When the tetragonal SrZnSb2(100) surface (I4/mmm) (6.5 Å film) is calculated with PET-OMat-S (machine-learned potential), the surface energy per unit area is 0.52 J/m2. When the (110) surface of Ca2Pd2In3 (C2/m) (8.0 Å film) is calculated with r2SCAN+D3(BJ)-ATM, the surface energy per unit area is 1.17 J/m2. We ran AM05 on the orthorhombic Pt3Au(110) surface (Pmmm) (6.9 Å film) (remark: doubtful: it includes the strain energy of another functional's geometry) and found that its surface energy per unit area is 1.90 J/m2. We ran DFT (r2SCAN) on the tetragonal Fr2SnI4(100) surface (I4/mmm) (6.1 Å film) and found that its surface energy per unit area is 0.07 J/m2. When the monoclinic VMo2(001) surface (P2_1/m) (14.9 Å film) is calculated with DFT-PBEsol, the surface energy per unit area is 3.14 J/m2. We ran vdW-DF on the tetragonal CaNi2In2(100) surface (I4/mmm) (8.6 Å film) (remark: doubtful: it includes the strain energy of another functional's geometry) and found that its surface energy per unit area is 0.85 J/m2. When the hexagonal Pd3Ni3Ge2Si(10-10) surface (P-62m) (10.7 Å film) is calculated with SevenNet-0 (machine-learned potential), the surface energy per unit area is 1.21 J/m2. We ran DFT (LDA) on the tetragonal Cd4FeOSe4(100) surface (I-4) (4.5 Å film) (remark: doubtful: it includes the strain energy of another functional's geometry) and found that its surface energy per unit area is 0.61 J/m2. When the tetragonal Ti2CrCo(110) surface (P4/mmm) (8.4 Å film) is calculated with DFT (r2SCAN), the surface energy per unit area is 1.88 J/m2. When the (010) surface of LaBiO2Se (P21/m) (8.1 Å film) is calculated with SevenNet-l3i5 (machine-learned potential), the surface energy per unit area is 0.51 J/m2. We ran r2SCAN+D3(BJ)-ATM on the trigonal Mg3RhCu2(10-10) surface (P-3m1) (3.8 Å film) and found that its surface energy per unit area is 1.44 J/m2. We ran DFT (LDA) on the tetragonal Mg3VRh4(110) surface (P4/mmm) (6.5 Å film) (remark: doubtful: it includes the strain energy of another functional's geometry) and found that its surface energy per unit area is 2.15 J/m2. When the (010) surface of BaAgVTe3 (P21/m) (8.5 Å film) is calculated with DFT (r2SCAN), the surface energy per unit area is 0.40 J/m2. When the tetragonal Ir2AuZn3(110) surface (P4/mmm) (8.7 Å film) is calculated with DFT-PBEsol, the surface energy per unit area is 1.65 J/m2. When the monoclinic CaTl2Br4(100) surface (C2/m) (18.3 Å film) is calculated with SevenNet-0 (machine-learned potential), the surface energy per unit area is 0.05 J/m2. When the (110) surface of ZrTiPd2 (P4/mmm) (13.0 Å film) is calculated with SevenNet-l3i5 (machine-learned potential), the surface energy per unit area is 1.09 J/m2. When the (11-20) surface of LaAuGe (P-6m2) (4.4 Å film) is calculated with r2SCAN+SOC (remark: doubtful: it includes the strain energy of another functional's geometry), the surface energy per unit area is 1.23 J/m2. When the rhombohedral BaRh2In(11-20) surface (R-3m) (6.9 Å film) is calculated with DFT-PBEsol, the surface energy per unit area is 1.07 J/m2. When the (010) surface of BaPbHgO2Br2 (Cm) (10.3 Å film) is calculated with HISS+SOC (remark: doubtful: it includes the strain energy of another functional's geometry), the surface energy per unit area is 0.29 J/m2. When the tetragonal HfGaAl(001) surface (P4/nmm) (7.0 Å film) is calculated with DFT-PBEsol, the surface energy per unit area is 1.75 J/m2. We ran DFT (LDA) on the rhombohedral SrCaF2(11-20) surface (R-3m) (12.3 Å film) (remark: doubtful: it includes the strain energy of another functional's geometry) and found that its surface energy per unit area is 0.77 J/m2. When the tetragonal Zr5Al3(101) surface (I4/mcm) (12.0 Å film) is calculated with hybrid DFT (HSE06) (remark: doubtful: it includes the strain energy of another functional's geometry), the surface energy per unit area is 1.77 J/m2. We ran DFT (r2SCAN) on the orthorhombic La2AuCu(110) surface (Pmn2_1) (7.9 Å film) and found that its surface energy per unit area is 0.97 J/m2. We ran MACE-MPA-0 (machine-learned potential) on the monoclinic Al6PAs5(100) surface (C2) (6.0 Å film) and found that its surface energy per unit area is 0.64 J/m2. When the orthorhombic MgAuAg3(110) surface (Cmcm) (7.9 Å film) is calculated with hybrid DFT (HSE06) (remark: doubtful: it includes the strain energy of another functional's geometry), the surface energy per unit area is 1.04 J/m2. We ran hybrid DFT (HSE06) on the monoclinic Au2Ag12In5(110) surface (C2/m) (13.3 Å film) (remark: doubtful: it includes the strain energy of another functional's geometry) and found that its surface energy per unit area is 0.75 J/m2. When the cubic LiBa2RuO6(110) surface (Fm-3m) (5.6 Å film) is calculated with DFT (r2SCAN), the surface energy per unit area is 0.67 J/m2. When the monoclinic La2I5(110) surface (P2_1/m) (7.7 Å film) is calculated with SOGGA (remark: doubtful: it includes the strain energy of another functional's geometry), the surface energy per unit area is 0.23 J/m2. We ran hybrid DFT (HSE06) on the rhombohedral Pd5Ni(10-10) surface (R32) (8.1 Å film) (remark: doubtful: it includes the strain energy of another functional's geometry) and found that its surface energy per unit area is 1.28 J/m2. We ran hybrid DFT (HSE06) on the (001) surface of Ti5O2 (C2/c) (10.7 Å film) (remark: doubtful: it includes the strain energy of another functional's geometry) and found that its surface energy per unit area is 2.22 J/m2. We ran DFT (r2SCAN) on the (100) surface of MgZn2SSe2 (Imm2) (9.9 Å film) and found that its surface energy per unit area is 0.47 J/m2. When the (11-20) surface of AgBr3 (R-3m) (4.2 Å film) is calculated with hybrid DFT (HSE06), the surface energy per unit area is 0.02 J/m2.